With DFT (LDA), we obtain for CaORu2S5 in Cm (remark: doubtful: it includes the strain energy of another functional's geometry) an alloy formation enthalpy from the P-31m parent compounds CaRu2O6 and CaRu2S6 of 29.2 meV/atom.